With DFT-PBEsol, we obtain for the (111) face of Ta6InSb (space group Pm-3) a work function of 4.10 eV.
With G0W0 from r2SCAN, we obtain for Au5HgSi (space group P4/mmm) (start: r²SCAN) a lifetime of electrons at 2 eV by G0W0 of 12.8 fs, an inelastic mean free path of electrons at 2 eV by G0W0 of 13.0 nm, a lifetime of holes at 2 eV by G0W0 of 15.2 fs, an inelastic mean free path of holes at 2 eV by G0W0 of 12.7 nm and an inelastic mean free path of electrons at 5 eV by G0W0 of 2.7 nm.
With PBE0, we obtain for Er2W3O12 (space group Ia-3d) a density of 5.53 g/cm³ and an energy above competing phases of 58 meV/atom.
Calculations on NaVMoO6 (space group P1) with r2SCAN+rVV10 yield a formation energy of -2.29 eV/atom.